Computed values

With linear response in LDA, we obtain for Zr₇N₆H₂ in R3̄m, rhombohedral a largest Stoner factor of 0.33.

With linear response in LDA, we obtain for Li₂Zr₃N₄ in R3̄m, rhombohedral a largest Stoner factor of 0.34.